Calculated properties

According to r2SCAN on HSE06 geometries, Zn on Al's site in wurtzite AlN (P63mc) (charge 0, spin 1/2, about C3v symmetry, nucleus: Al with 4 N at 1.85 to 1.91 Å, 3.76 Å from the atom with the most spin, mean of 6 alike) (remark: the isotropic part lacks core polarization) has a ²⁷Al isotropic hyperfine coupling constant of -2.65 MHz and an axial part b of the aluminum-27 hyperfine interaction (A∥ = A_iso + 2b) of 0.26 MHz.